## Bi4As2Se3 in P-3m1, Se 3d level, reference: 2H-NbSe2, in space group 194
r²SCAN results
binding energy from the valence band top: 53.15 eV
binding energy shift: 0.05 eV
initial state part of the shift: 0.19 eV
screening part of the shift: -0.14 eV